DFT results

| Crystal | Symmetry | System | Theory | Result |
|---|---|---|---|---|
| CsNiGaF6 | Imma | - | r2SCAN+U shifted to the HSE06 gap | static index of refraction (electronic only) 1.50; electronic dielectric constant 2.24; optical constant n at 589 nm 1.51; zero-frequency electronic birefringence Δn(0) 0.009; optical birefringence at 589 nm 0.010; reciprocal dispersive power 81 |
| ZrTa3Nb4 | P4/mmm | - | r2SCAN | Vzz at the Nb nucleus -3.08 ×10²¹ V/m²; niobium electric field gradient (EFG) asymmetry parameter 0.77; magnitude of CQ(Nb) 23.8 MHz; highest Nb NQR frequency 3.78 MHz |
| Be(H2PO2)2 | No. 92 | - | r2SCAN+rVV10 | energy separation between the two highest valence bands 0.00 eV |
| LaYNi2P2 | No. 164 | - | r2SCAN | reflection dip wavelength λ_dip 570 nm; R at the reflectance dip 36 % |
| In4Ga | P-1 | - | r2SCAN | bulk modulus K 41 GPa |
| Ni2Pt3Cu | No. 123 | - | r2SCAN | ε″ (interband, 0.5 eV) 95; ε″ (interband, 0.75 eV) 58; ε″ (interband, 1 eV) 46; ε″ (interband, 1.25 eV) 36; ε″ (interband, 1.5 eV) 29; ε″ (interband, 2 eV) 20 |
| Li3Ce2NpSe6 | No. 12 | - | r2SCAN | electron effective mass at 13° from [101] 1.0 m0; electron effective mass along b 1.3 m0; electron effective mass at 10° from [10−1] 1.4 m0 |
| Hf2ZrIr3 | No. 65 | - | r2SCAN | N(EF) with SOC 0.66 per eV per atom; cohesive energy with SOC 7.06 eV atom⁻¹ |
| CaPbCrCl6 | Cc | - | r2SCAN+U+rVV10 | nearest-neighbour bond length d(Cr–Cl) 2.41 Å; nearest-neighbour bond length d(Ca–Cl) 2.68 Å; nearest-neighbour bond length d(Pb–Cl) 2.77 Å |
| Ca2AgSi3 | No. 69 | - | r2SCAN | calcium 3d density of states at the Fermi energy per eV per calcium atom 0.15; silver 4d density of states at the Fermi energy per eV per silver atom 0.012; silicon 3p density of states at the Fermi energy per eV per silicon atom 0.11 |
| CsTlGeTe3 | No. 2 | - | r2SCAN+rVV10 | Bader volume averaged over Cs sites 39.2 Å^3; Bader volume averaged over Tl sites 34.8 Å^3; Bader volume averaged over Ge sites 20.1 Å^3; Bader volume averaged over Te sites 46.2 Å^3 |
| Li4AgCl5 | P3m1 | - | r2SCAN | mean atomic volume 22 A^3/atom |
| AgBiNiTe3 | Pnma | - | r2SCAN+rVV10 | silver 4d density of states at the Fermi energy per eV per silver atom 0.057; bismuth 6s density of states at the Fermi energy per eV per bismuth atom 0.005; bismuth 6p density of states at the Fermi energy per eV per bismuth atom 0.27; nickel 3d density of states at the Fermi energy per eV per nickel atom 0.21; tellurium 5s density of states at the Fermi energy per eV per tellurium atom 0.016; tellurium 5p density of states at the Fermi energy per eV per tellurium atom 0.21 |
| WGaAl4 | No. 182 | - | r2SCAN | heat of formation -0.1 eV atom⁻¹ |
| BaPdSn6 | P4/mmm | - | r2SCAN | reflectivity at 450 nm 64 %; reflectivity at 550 nm 62 %; reflectivity at 633 nm 63 %; reflectivity at 650 nm 63 % |
| Ba4SnTeBr2 | No. 10 | - | r2SCAN+rVV10 | heat of formation -1.7 eV atom⁻¹ |
| Sr2RhBiN | No. 123 | - | r2SCAN+rVV10 | N(EF) with SOC 0.46 per eV per atom |
| (H3O)2KAlF6 | No. 205 | - | r2SCAN | Bader volume averaged over K sites 19.2 Å^3; Bader volume averaged over Al sites 3.0 Å^3; Bader volume averaged over O sites 17.6 Å^3; Bader volume averaged over H sites 1.2 Å^3; Bader volume averaged over F sites 15.5 Å^3 |
| Li5Zn2Al2 | No. 164 | - | r2SCAN | ε″ (interband, 0.5 eV) 62; ε″ (interband, 0.75 eV) 18; ε″ (interband, 1 eV) 9.9; ε″ (interband, 1.25 eV) 7.3; ε″ (interband, 1.5 eV) 9.7; ε″ (interband, 2 eV) 5.1 |
| Y3Ni6Al2 | No. 229 | - | r2SCAN | L* 84; CIE 1976 a* coordinate -1; yellowness (b*) 12; C* value in CIELAB color space 12 |
| BaPt2BiSb | P21/m | 121Sb Mössbauer spectrum | r2SCAN+rVV10 | Sb Mössbauer isomer shift with respect to InSb -0.08 mm/s; eQV_zz(Sb) 7.43 mm/s; Vzz at the Sb nucleus -16.9 ×10²¹ V/m²; antimony electric field gradient (EFG) asymmetry parameter 0.35 |
| Ca2Cu3Si | No. 194 | - | r2SCAN | Bader volume averaged over Ca sites 13.3 Å^3; Bader volume averaged over Cu sites 18.0 Å^3; Bader volume averaged over Si sites 21.5 Å^3 |
| YNi2Te3 | No. 11 | - | r2SCAN | heat of formation -0.7 eV atom⁻¹ |
| TiVCu4Zn2 | No. 123 | - | r2SCAN | heat of formation -0.1 eV atom⁻¹ |